| Formula | Symmetry | Functional | Result |
|---|---|---|---|
| Cs2RbGaF6 | Fm-3m | r²SCAN | Bader partial charge averaged over Cs sites 0.92 e; Bader partial charge averaged over Rb sites 0.90 e; Bader partial charge averaged over Ga sites 2.18 e; Bader partial charge averaged over F sites -0.82 e |
| Zn<sub>8</sub>MgLa<sub>3</sub> | R3m, no. 160 | r²SCAN | Bader partial charge averaged over La sites 1.13 e; Bader partial charge averaged over Mg sites 1.41 e; Bader partial charge averaged over Zn sites -0.60 e |
| MnMo<sub>8</sub>Nb<sub>2</sub> | C2/m, no. 12 | r²SCAN | Bader partial charge averaged over Nb sites 0.52 e; Bader partial charge averaged over Mo sites -0.15 e; Bader partial charge averaged over Mn sites 0.15 e |
| In<sub>2</sub>Ca<sub>6</sub>NS | Fm-3m, no. 225 | r2SCAN+rVV10 | Bader partial charge averaged over Ca sites 1.34 e; Bader partial charge averaged over In sites -2.18 e; Bader partial charge averaged over N sites -2.08 e; Bader partial charge averaged over S sites -1.64 e |
| RaSn<sub>2</sub>O<sub>4</sub>H<sub>2</sub> | P2<sub>1</sub>/m, no. 11 | r2SCAN+rVV10 | Bader partial charge averaged over Ra sites 1.67 e; Bader partial charge averaged over Sn sites 1.28 e; Bader partial charge averaged over O sites -1.34 e; Bader partial charge averaged over H sites 0.57 e |
| C<sub>8</sub>H<sub>10</sub>Br<sub>2</sub>N<sub>6</sub>O<sub>2</sub>Zn | P-1, no. 2 | r2SCAN+rVV10 | Bader partial charge averaged over Zn sites 1.15 e; Bader partial charge averaged over C sites 0.90 e; Bader partial charge averaged over O sites -1.27 e; Bader partial charge averaged over N sites -1.33 e; Bader partial charge averaged over H sites 0.35 e; Bader partial charge averaged over Br sites -0.64 e |
| Sn<sub>2</sub>Ni<sub>9</sub>Te | P4/mmm, no. 123 | r²SCAN | Bader partial charge averaged over Ni sites -0.13 e; Bader partial charge averaged over Sn sites 0.56 e; Bader partial charge averaged over Te sites 0.03 e |
| C16H48Si8 | P-1 | r2SCAN+rVV10 | Bader partial charge averaged over Si sites 1.44 e; Bader partial charge averaged over C sites -0.77 e; Bader partial charge averaged over H sites 0.02 e |
| Rb2CuBrCl3 | Aea2 | r2SCAN+U+rVV10 | Bader partial charge averaged over Rb sites 0.86 e; Bader partial charge averaged over Cu sites 0.97 e; Bader partial charge averaged over Br sites -0.66 e; Bader partial charge averaged over Cl sites -0.68 e |
| Pb2MgPuO6 | P21/c | r2SCAN+U | Bader partial charge averaged over Pb sites 1.39 e; Bader partial charge averaged over Mg sites 1.77 e; Bader partial charge averaged over Pu sites 2.63 e; Bader partial charge averaged over O sites -1.20 e |
| FeGeIrO<sub>6</sub> | P-31c, no. 163 | r2SCAN+U | Bader partial charge averaged over Fe sites 1.99 e; Bader partial charge averaged over Ge sites 2.52 e; Bader partial charge averaged over Ir sites 2.05 e; Bader partial charge averaged over O sites -1.09 e |
| Y7Co6Sn23 | P-3m1 | r²SCAN | Bader partial charge averaged over Y sites 1.57 e; Bader partial charge averaged over Co sites -0.62 e; Bader partial charge averaged over Sn sites -0.31 e |
| AcNiCsF<sub>6</sub> | Imma, no. 74 | r2SCAN+U | Bader partial charge averaged over Cs sites 0.93 e; Bader partial charge averaged over Ni sites 1.48 e; Bader partial charge averaged over Ac sites 2.48 e; Bader partial charge averaged over F sites -0.82 e |
| InCu<sub>4</sub>La | F-43m, no. 216 | r²SCAN | Bader partial charge averaged over La sites 1.36 e; Bader partial charge averaged over Cu sites -0.30 e; Bader partial charge averaged over In sites -0.14 e |
| KCoTiS3 | P21/m | r²SCAN | Bader partial charge averaged over K sites 0.83 e; Bader partial charge averaged over Co sites 0.60 e; Bader partial charge averaged over Ti sites 1.81 e; Bader partial charge averaged over S sites -1.08 e |
| SnHgSe | R3m, no. 160 | r2SCAN+rVV10 | Bader partial charge averaged over Hg sites -0.02 e; Bader partial charge averaged over Sn sites 0.75 e; Bader partial charge averaged over Se sites -0.73 e |
| AgRhCl4 | C2/m | r2SCAN+rVV10 | Bader partial charge averaged over Ag sites 0.61 e; Bader partial charge averaged over Rh sites 1.01 e; Bader partial charge averaged over Cl sites -0.40 e |
| Co3S4 | Fd-3m | r²SCAN | Bader partial charge averaged over Co sites 0.82 e; Bader partial charge averaged over S sites -0.61 e |
| CsBC<sub>2</sub>F<sub>8</sub> | P2<sub>1</sub>/m, no. 11 | r²SCAN | Bader partial charge averaged over Cs sites 0.97 e; Bader partial charge averaged over B sites 2.30 e; Bader partial charge averaged over C sites 1.28 e; Bader partial charge averaged over F sites -0.73 e |
| PdTeI2 | P-1 | r2SCAN+rVV10 | Bader partial charge averaged over Pd sites -0.03 e; Bader partial charge averaged over Te sites 0.45 e; Bader partial charge averaged over I sites -0.21 e |
| face-centered cubic samarium metal | - | r²SCAN | Bader partial charge averaged over Sm sites 0.01 e |
| vanadium metal | Pm-3n, no. 223 | r²SCAN | Bader partial charge averaged over V sites 0.00 e |
| Ti<sub>3</sub>SiC | Pnma, no. 62 | r²SCAN | Bader partial charge averaged over Ti sites 1.32 e; Bader partial charge averaged over Si sites -1.89 e; Bader partial charge averaged over C sites -2.07 e |
| SrAsH | P2<sub>1</sub>/m, no. 11 | r²SCAN | Bader partial charge averaged over Sr sites 1.48 e; Bader partial charge averaged over As sites -1.10 e; Bader partial charge averaged over H sites -0.37 e |
| KRbGeBr<sub>4</sub> | I4mm, no. 107 | r2SCAN+rVV10 | Bader partial charge averaged over Rb sites 0.87 e; Bader partial charge averaged over K sites 0.88 e; Bader partial charge averaged over Ge sites 0.99 e; Bader partial charge averaged over Br sites -0.68 e |
| Al2NiTm | Cmcm | r²SCAN | Bader partial charge averaged over Tm sites 1.48 e; Bader partial charge averaged over Ni sites -3.16 e; Bader partial charge averaged over Al sites 0.84 e |
| IrLa<sub>3</sub>Te<sub>2</sub> | Fddd, no. 70 | r2SCAN+rVV10 | Bader partial charge averaged over La sites 1.53 e; Bader partial charge averaged over Ir sites -2.01 e; Bader partial charge averaged over Te sites -1.28 e |
| BiAu<sub>2</sub>Ag | P4/mmm, no. 123 | r²SCAN | Bader partial charge averaged over Ag sites 0.22 e; Bader partial charge averaged over Au sites -0.40 e; Bader partial charge averaged over Bi sites 0.58 e |
| Al<sub>4</sub>Pt<sub>2</sub>V | R-3m, no. 166 | r²SCAN | Bader partial charge averaged over V sites 0.70 e; Bader partial charge averaged over Pt sites -4.14 e; Bader partial charge averaged over Al sites 1.89 e |
| SnK<sub>2</sub>F<sub>8</sub> | C2/m, no. 12 | r²SCAN | Bader partial charge averaged over K sites 0.92 e; Bader partial charge averaged over Sn sites 2.82 e; Bader partial charge averaged over F sites -0.58 e |
| NbTa<sub>2</sub>Ti<sub>2</sub>B<sub>6</sub> | Cmmm, no. 65 | r²SCAN | Bader partial charge averaged over Ti sites 1.38 e; Bader partial charge averaged over Ta sites 1.01 e; Bader partial charge averaged over Nb sites 1.44 e; Bader partial charge averaged over B sites -1.04 e |
| TiCoBa<sub>2</sub>O<sub>6</sub> | C2/m, no. 12 | r2SCAN+U | Bader partial charge averaged over Ba sites 1.61 e; Bader partial charge averaged over Co sites 1.75 e; Bader partial charge averaged over Ti sites 2.30 e; Bader partial charge averaged over O sites -1.21 e |